Relaxed structures from a DFT study of an O vacancy near the interface of HfO2/SiO2 on Si0.75Ge0.25(001) strained to Si

They can include metastable forms and reference structures, such as a clean host or a free molecule. Learned potentials proposed many of the starting structures, and made any amorphous part.

A periodic cell (Ge44H8Hf66O259Si200, charge +1, net moment 1 μB), relaxed in HSE06:
577
Lattice="10.8885 10.8885 0 -10.8885 10.8885 0 1.0626 -0.3853 38.1647" pbc="T T T"
O -2.578 8.108 0.148
O -8.053 13.626 0.09
O 2.836 13.622 0.094
O -2.581 18.998 0.148
Si -1.422 9.247 0.222
Si -6.855 14.726 0.239
Si 4.033 14.722 0.241
Si -1.423 20.136 0.221
Si 1.587 1.724 0.331
Si 1.987 7.042 0.304
Si -6.834 9.366 0.288
Si 4.057 9.367 0.297
Si 1.585 12.611 0.336
Si 1.985 17.927 0.301
Si -3.692 6.962 0.412
Si -3.692 17.85 0.414
Si -1.769 3.539 0.504
Si -3.406 12.667 0.506
Si 7.48 12.664 0.508
Si -1.767 14.43 0.506
Si 0.234 8.114 1.517
Si 0.233 19.002 1.516
Si 3.046 5.477 1.647
Ge -5.317 8.156 1.636
Ge 5.574 8.155 1.644
Ge -8.077 10.92 1.55
Si -2.399 10.911 1.647
Ge 2.809 10.918 1.558
Si 8.49 10.909 1.65
Si -5.229 13.637 1.626
Si 5.659 13.635 1.63
Si 3.045 16.365 1.646
Ge -2.6 5.36 1.744
Ge -2.601 16.25 1.747
Ge 0.05 2.728 1.767
Ge 0.049 13.615 1.772
Si -6.61 12.232 2.941
Si 4.278 12.231 2.947
Ge 1.533 4.184 3.001
Si -1.09 6.757 2.961
Si -9.385 9.5 2.978
Si 1.5 9.497 2.984
Ge -3.894 9.587 2.976
Ge 6.998 9.585 2.985
Ge 1.534 15.073 3.005
Si -1.091 17.646 2.964
Si -3.991 4.069 3.146
Si -6.571 6.777 3.11
Si 4.316 6.774 3.115
Si -3.994 14.956 3.145
Si -1.138 1.265 3.178
Si -1.141 12.151 3.179
Ge -2.506 8.125 4.339
Si -2.559 2.687 4.43
Si 0.176 5.474 4.441
Si -7.995 8.173 4.371
Si 2.891 8.168 4.377
Si -5.299 10.9 4.379
Si 5.589 10.9 4.386
Ge -7.977 13.591 4.354
Si -2.565 13.572 4.429
Ge 2.91 13.591 4.36
Si 0.176 16.363 4.444
Ge -2.502 19.011 4.351
Si -5.26 5.448 4.52
Si -10.649 10.815 4.476
Si 0.233 10.811 4.481
Si -5.263 16.33 4.524
Si 1.547 17.712 5.749
Si -1.174 4.066 5.785
Si 4.233 4.069 5.784
Si -3.865 6.806 5.822
Si 1.543 6.817 5.756
Si 7.02 6.797 5.826
Si -6.623 9.519 5.769
Si -1.178 9.48 5.77
Si 4.261 9.515 5.774
Si -9.318 12.226 5.805
Si -3.937 12.223 5.751
Si 1.564 12.224 5.807
Si 6.957 12.228 5.752
Si -1.18 14.951 5.782
Si 4.236 14.964 5.78
Si -1.165 20.374 5.771
Ge -2.563 10.852 7.135
Ge 8.335 10.857 7.132
Ge -5.307 13.565 7.145
Ge 5.589 13.579 7.14
Si 0.192 2.7 7.162
Si -2.501 5.446 7.17
Ge 2.876 5.437 7.164
Ge 0.144 8.105 7.166
Si -5.25 8.168 7.166
Si 5.632 8.158 7.168
Si -7.943 10.899 7.167
Si 2.936 10.894 7.17
Si 0.182 13.587 7.162
Si -2.507 16.323 7.175
Ge 2.882 16.337 7.157
Ge 0.162 19.003 7.168
Si -1.17 1.335 8.515
Ge -3.914 4.097 8.53
Si -6.588 6.784 8.53
Si 4.288 6.777 8.536
Ge -9.339 9.535 8.536
Ge 1.521 9.531 8.529
Si -1.183 12.218 8.518
Ge -3.923 14.966 8.535
Si 1.517 14.961 8.542
Si 1.523 4.06 8.565
Si -1.187 6.756 8.611
Si -3.909 9.506 8.572
Si 6.985 9.502 8.555
Si -6.621 12.221 8.597
Si 4.267 12.23 8.576
Si -1.187 17.651 8.591
Si 2.921 2.742 9.927
Si 5.592 5.417 9.937
Ge -7.94 8.139 9.942
Ge 2.905 8.125 9.929
Si 8.338 8.147 9.933
Si -2.552 8.151 9.947
Si 0.112 10.855 9.908
Si 5.664 10.886 9.92
Si 11.017 10.856 9.9
Ge -2.569 13.538 9.944
Si 2.919 13.649 9.893
Ge 8.338 13.563 9.928
Si 0.182 16.3 9.946
Si 5.608 16.328 9.938
Si 0.183 5.394 9.968
Si -5.23 10.881 9.957
Si 1.518 12.252 11.117
Si 1.526 1.332 11.153
Si 6.948 6.783 11.249
Si 4.298 9.537 11.227
Si -1.204 4.047 11.3
Si -3.925 6.791 11.28
Si 1.537 6.754 11.342
Si -6.545 9.51 11.3
Si 9.681 9.51 11.332
Si -1.22 14.956 11.26
Si 4.286 14.969 11.341
Si 1.549 17.661 11.311
Si 4.287 4.066 11.377
Si -1.222 9.513 11.358
Si -3.921 12.199 11.422
Si 6.98 12.217 11.367
Ge -7.975 10.916 12.544
Ge 2.92 10.969 12.497
Ge 0.13 13.506 12.529
Ge 0.13 2.565 12.579
Ge 5.577 8.133 12.641
Ge -2.574 5.433 12.681
Si 2.941 5.465 12.729
Si 0.18 8.143 12.679
Si 8.326 10.857 12.749
Si 5.636 13.591 12.746
Ge -2.6 16.31 12.657
Si 2.962 16.39 12.688
Si 0.193 19.03 12.662
Ge -5.221 8.145 12.753
Si -2.579 10.831 12.817
Si -5.258 13.581 12.813
Ge 1.519 14.944 13.843
Ge 1.537 3.976 13.905
Si 1.61 9.566 13.866
Si 1.621 20.388 13.935
Si -1.197 17.709 14.008
Si -1.162 6.798 14.067
Ge 6.904 9.524 14.136
Si -6.642 12.146 14.1
Si 9.754 12.096 14.133
Si -1.147 12.181 14.078
Si 4.243 12.216 14.06
Si 6.977 14.941 14.14
Si 4.206 6.885 14.169
Si -3.918 14.981 14.191
Si 4.231 17.742 14.187
Ge -3.872 9.469 14.358
Si 0.004 5.151 15.218
Si 2.589 13.391 15.214
Si 0.004 16.109 15.188
Si 2.575 2.377 15.273
Si -2.199 2.913 15.317
Si 3.235 8.749 15.325
Si 5.022 10.4 15.339
Si 0.531 11.043 15.299
Si -2.164 13.86 15.341
Si 0.518 0.015 15.422
Si -5.041 5.703 15.439
Si 8.159 7.942 15.392
Si -7.635 8.675 15.399
Si -5.855 10.35 15.416
Si 5.85 5.797 15.45
Si -2.643 7.777 15.627
O 1.537 12.255 15.732
O 1.522 1.246 15.837
O -1.105 4.055 15.785
O -1.035 14.971 15.838
O -3.826 6.693 15.899
O 7.062 6.812 15.884
H 0.765 5.76 16.329
H 0.834 16.712 16.254
O 3.043 3.216 16.584
O 2.978 14.208 16.57
O 0.31 10.234 16.714
H 5.357 10.785 16.74
O -2.66 13.124 16.721
O 8.134 13.079 16.673
O 2.479 8.631 16.81
H -5.607 10.784 16.822
O 0.312 20.902 16.823
O 5.109 5.447 16.866
O 5.124 16.225 16.857
O 2.516 19.4 16.904
O -1.985 8.032 17.117
Si 1.288 9.342 17.67
Si 1.334 20.075 17.802
O -0.904 16.801 17.906
Si 2.599 3.328 18.128
Si 2.602 14.24 18.128
O 6.479 14.419 18.132
O -4.364 14.544 18.052
O -0.827 5.893 18.171
Si -3.041 13.643 18.192
Si 7.871 13.597 18.176
O 1.086 3.942 18.255
Si 5.304 4.696 18.268
O 1.063 14.84 18.349
Si 5.32 15.526 18.285
Si -1.085 7.48 18.355
O 0.343 8.234 18.37
Si -0.421 15.402 18.641
O 0.546 18.876 18.641
O -1.646 3.457 18.65
O 2.686 12.763 18.731
O 3.843 4.179 18.769
Si -0.366 4.471 18.813
O 1.985 10.234 18.832
O -8.205 12.74 18.758
O -1.653 14.372 18.777
O 3.825 15.087 18.789
O -8.911 10.181 18.906
O 7.498 12.369 19.13
O -3.516 12.452 19.134
Si -0.56 17.821 19.132
O -4.962 5.598 19.441
O 5.892 5.635 19.455
Si -8.82 11.599 19.7
Si 2.075 11.612 19.673
O -1.856 7.739 19.788
O -1.754 18.554 19.94
O 0.56 1.224 20.044
O 0.578 12.129 20.03
O -4.232 10.104 20.128
O -0.266 16.343 20.095
O 6.669 10.083 20.153
O -0.153 4.718 20.383
Si 7.54 11.442 20.431
Si -3.389 11.474 20.402
O -1.787 11.235 20.539
O 9.126 11.141 20.663
Si -4.502 5.219 20.95
O 2.93 11.465 21.028
Si -4.516 16.163 20.955
O -7.959 11.463 21.052
Si -0.487 1.039 21.233
O -3.059 4.573 21.237
Si -0.535 12.013 21.166
O -3.036 15.568 21.206
Si -1.676 8.009 21.377
Hf -4.888 8.815 21.449
Hf 5.954 8.853 21.489
Si -1.703 18.972 21.524
O -5.581 15.123 21.621
O 5.281 15.086 21.587
O -4.512 6.687 21.656
O 6.377 6.74 21.665
O -0.531 8.999 21.746
O 3.24 5.797 21.845
O -3.833 12.13 21.797
O 7.057 12.11 21.809
O -0.825 13.5 21.837
O 3.232 16.681 21.818
O -0.526 19.924 21.826
Hf -1.17 4.483 21.987
O -6.735 8.254 22.023
O 4.118 8.269 22.04
Hf -1.17 15.487 21.987
O -0.85 2.431 22.059
O -1.545 6.604 22.24
O -3.028 8.576 22.187
O 2.883 3.177 22.33
O 1.53 7.736 22.333
O 7.823 8.642 22.261
O 2.868 14.063 22.314
Si 3.891 15.296 22.343
O 1.553 18.638 22.303
Si 3.898 4.412 22.363
O -1.534 17.569 22.363
O 0.2 0.327 22.518
Si 2.992 7.226 22.546
O 0.003 11.266 22.503
Si 3.014 18.114 22.525
O -5.452 10.268 22.744
O 5.345 10.325 22.752
Hf -7.744 11.962 22.949
Hf 3.162 11.951 22.928
O 0.432 15.754 23.227
O 0.393 4.823 23.314
Hf 0.669 9.281 23.291
Hf 0.731 20.178 23.331
O 2.555 10.007 23.442
Hf -3.306 6.656 23.476
Hf 7.541 6.687 23.517
O -8.268 9.984 23.459
Hf -4.299 11.749 23.685
Hf 6.577 11.762 23.704
O -5.983 12.846 23.739
O 1.577 12.732 23.841
O 4.897 12.867 23.753
O 1.6 1.864 23.893
O 3.853 4.639 24.016
O -4.415 5.034 23.98
O 3.84 15.529 23.994
O -1.994 15.726 23.989
O -4.392 15.937 24.014
Hf -0.442 1.582 24.124
O -2.032 4.889 24.102
O -2.455 12.885 24.116
O 3.333 7.255 24.216
O -5.004 7.629 24.203
O 5.855 7.645 24.212
Hf -0.446 12.442 24.162
O 8.411 12.898 24.168
O 3.349 18.135 24.195
Hf -6.43 9.215 24.293
Hf 4.408 9.242 24.314
Hf 1.854 14.743 24.312
Hf 1.853 3.867 24.351
O 0.563 7.871 24.82
O 0.565 18.747 24.826
Hf -0.466 6.066 24.881
O -2.166 7.461 24.94
O -0.222 10.632 24.911
O 10.655 10.643 24.9
Hf -0.462 16.954 24.867
O -2.18 18.329 24.962
O -4.668 10.181 25.068
O 6.224 10.171 25.05
Hf 5.048 16.828 25.148
Hf 5.035 5.945 25.174
O 3.719 11.229 25.227
O -7.173 11.25 25.235
Hf -3.38 14.499 25.169
Hf 7.502 14.522 25.174
O 0.129 3.094 25.431
O 0.129 14.014 25.398
O 1.375 5.52 25.613
O 1.379 16.404 25.572
O -4.285 12.601 25.669
O 6.58 12.583 25.696
Hf -6.341 13.095 25.875
Hf 4.544 13.099 25.879
O 2.716 13.917 26.022
O 2.732 3.035 26.058
O -5.291 14.917 26.089
O 5.584 14.915 26.082
Hf 2.145 7.345 26.18
O -7.173 8.793 26.188
O 3.705 8.798 26.209
Hf 2.161 18.223 26.172
O -4.188 6.28 26.487
O 6.688 6.296 26.5
O 3.745 6.049 26.674
O -2.273 9.784 26.679
O 8.618 9.779 26.682
O -1.09 16.894 26.742
O 3.751 16.929 26.659
O -1.095 6.02 26.761
Hf -2.584 7.592 26.944
Hf -4.062 10.649 26.93
Hf 6.834 10.654 26.918
O 1.469 0.789 27.019
Hf 8.304 7.594 26.965
O 1.28 9.142 27.047
Hf -0.362 10.441 26.973
Hf 10.535 10.446 26.957
O 1.463 11.686 27.013
O 1.29 20.026 27.033
O -2.899 3.769 27.069
Hf -7.861 10.485 27.079
Hf 3.019 10.492 27.097
O -2.884 14.662 27.051
O -0.951 1.472 27.202
O -0.955 12.372 27.163
Hf 0.945 2.725 27.332
Hf 0.947 13.624 27.31
O -6.167 11.792 27.501
O 4.695 11.798 27.509
O -4.37 8.828 27.725
O 6.516 8.834 27.726
Hf -4.371 4.929 28.058
Hf -4.371 15.816 28.056
O 1.946 6.921 28.236
O -0.913 7.951 28.187
O 1.943 17.795 28.219
O -0.903 18.824 28.179
O -3.611 12.044 28.336
O 7.268 12.037 28.341
O -0.49 14.815 28.349
O -0.498 3.928 28.359
O 2.249 3.798 28.483
Hf -2.002 13.397 28.538
Hf 8.878 13.399 28.543
O 2.257 14.676 28.463
O -5.969 14.573 28.617
O 4.916 14.575 28.615
Hf 3.385 16.365 28.649
Hf 3.38 5.483 28.662
O -2.86 6.186 28.702
O -2.849 17.07 28.695
Hf -0.929 5.868 28.911
Hf -0.915 16.754 28.905
O -5.669 6.404 29
O 5.226 6.401 29.004
O -8.11 9.728 29.038
O 2.765 9.74 29.049
O -0.27 10.349 29.032
O 10.627 10.334 29.028
Hf 0.84 19.408 29.142
Hf 0.828 8.52 29.15
Hf -5.281 12.782 29.362
Hf 5.604 12.782 29.365
O 0.925 1.878 29.511
O 0.919 12.771 29.509
Hf -5.114 8.338 29.556
Hf 5.771 8.341 29.556
O -3.576 14.367 29.557
O 7.302 14.362 29.568
O -5.469 10.491 29.801
O 5.414 10.493 29.806
O -7.149 12.405 30.043
O 3.736 12.407 30.05
O 0.179 6.939 30.273
O 0.188 17.828 30.267
Hf 2.361 2.974 30.364
O -1.616 12.769 30.421
O 9.273 12.766 30.425
Hf 2.357 13.865 30.356
O 2.902 5.109 30.538
O -3.506 8.207 30.538
O 7.382 8.209 30.532
O 2.89 15.995 30.524
Hf -7.261 10.377 30.685
Hf 3.627 10.38 30.693
Hf 10.898 11.379 30.745
Hf 0.009 11.385 30.752
O -1.344 4.654 30.909
O -1.337 15.543 30.903
O 0.896 20.25 31.045
O -6.467 8.491 31.055
O 4.416 8.49 31.056
O 0.879 9.363 31.051
O -5.031 13.399 31.395
O 5.857 13.389 31.401
Hf -2.954 14.137 31.56
Hf 7.933 14.132 31.564
O 1.954 0.85 31.747
O 1.064 3.688 31.818
O 1.948 11.737 31.752
O 1.066 14.575 31.818
Si -0.305 4.495 32.126
Si -3.174 8.405 32.105
Si 7.718 8.404 32.099
Si -0.301 15.385 32.123
O 3.511 3.386 32.219
O -3.818 4.924 32.239
O 3.514 14.279 32.21
O -3.814 15.816 32.236
Hf 0.269 7.865 32.316
Hf 0.276 18.756 32.31
O 2.398 7.215 32.42
O -1.718 7.841 32.363
O -1.01 10.998 32.436
O 9.883 10.99 32.432
O 2.402 18.105 32.415
O -1.712 18.73 32.351
O -3.419 9.952 32.47
O 7.474 9.95 32.468
Hf 2.517 5.188 32.621
Hf 2.522 16.078 32.615
Si -6.055 13.49 32.668
Si 4.83 13.489 32.669
O 0.354 5.809 32.775
O -3.079 12.595 32.78
O 7.815 12.591 32.785
O 0.358 16.7 32.77
O -4.383 7.591 32.918
O 6.511 7.59 32.914
O -7.674 9.841 32.852
O 3.211 9.84 32.856
O -6.631 12.003 33.014
O 4.249 12.004 33.017
O 4.733 5.955 33.097
Hf -6.832 7.954 33.13
Hf 4.053 7.952 33.131
Si -2.481 11.138 33.081
Si 8.414 11.133 33.082
Si -8.141 11.364 33.141
Si 2.74 11.363 33.146
O 4.73 16.841 33.094
O -1.12 3.58 33.226
Si -4.511 5.939 33.25
Si 6.38 5.941 33.248
O -1.119 14.473 33.224
O -5.462 14.196 34.01
O 5.422 14.194 34.011
O 0.289 8.713 34.104
O 0.291 19.6 34.101
O 1.918 0.783 34.449
O 1.913 11.668 34.456
O 2.445 5.193 34.575
O 2.443 16.081 34.569
O -3.706 5.836 34.661
O -2.632 10.948 34.699
O 8.263 10.944 34.7
O -3.704 16.724 34.66
Si -0.91 3.418 34.89
Si -0.91 14.309 34.889
O 3.417 7.599 34.979
O 3.418 18.485 34.977
O 0.617 2.873 35.227
O 0.616 13.762 35.228
O -1.266 4.893 35.428
O -1.631 7.446 35.407
O -2.098 13.373 35.413
O 8.792 13.37 35.416
O -1.264 15.783 35.428
O -1.631 18.336 35.406
O 3.481 2.519 35.481
Si -0.139 8.122 35.535
O 3.48 13.403 35.485
Si -5.783 13.666 35.537
Si 5.105 13.661 35.538
Si -0.138 19.01 35.532
Si 1.95 1.944 35.59
Si -2.408 6.043 35.625
Si 2.439 6.437 35.603
Si 1.948 12.831 35.595
Si -2.407 16.933 35.625
Si 2.439 17.323 35.6
Si -3.089 12.116 35.716
Si 7.801 12.112 35.715
O -4.698 12.442 35.654
O 6.191 12.437 35.65
O 0.933 6.965 35.872
O 0.934 17.853 35.87
O -0.083 9.18 36.792
O -5.456 14.645 36.799
O 5.433 14.638 36.801
O -0.082 20.067 36.791
O 1.86 1.236 37.04
O 1.857 12.126 37.045
O 2.831 5.854 37.069
O -3.029 5.965 37.118
O 2.83 16.739 37.066
O -3.028 16.855 37.118
H -5.124 9.554 37.245
O 8.103 11.648 37.22
O -2.782 11.651 37.218
H -0.222 3.588 37.346
H 5.771 9.558 37.256
H -0.219 14.481 37.349
O -6.887 7.886 37.983
O 4.007 7.887 37.987
